Computed values

Calculations on perovskite SrTiO3:Mg (1 Mg_Sr per 4 f.u.) (stress-free, space group Pm, pseudocubic axes a ≤ b ≤ c, single domain at 0 K and fixed strain) with r2SCAN+rVV10 with PBEsol's Born charges and ε∞ (remark: this method missed its lab check; the cell is polar, so this may be a frozen ferroelectric's response; omits the quantum motion that keeps real SrTiO3 non-polar) yield a large-signal εr (E ∥ b, ±1 MV/cm) of 91.6, a ΔPb from 0 to 1 MV/cm (E ∥ b) of 8.02 μC/cm² and an energy-storage density W at E = 1 MV/cm (E ∥ b) of 3.73 J/cm³. With r2SCAN+rVV10 with PBEsol's Born charges and ε∞, we obtain for perovskite-structured LaAlO3 ((110) film at -2% biaxial strain, space group Imma, pseudocubic axes a ≤ b, single domain at 0 K and fixed strain) (remark: not checked against measurements) an out-of-plane dielectric constant between fields of ±1 MV/cm of 24.5, a through-thickness polarization induced by a 1 MV/cm field of 2.08 μC/cm² and an energy density ∫E dP on charging to 1 MV/cm along the surface normal of 1.04 J/cm³.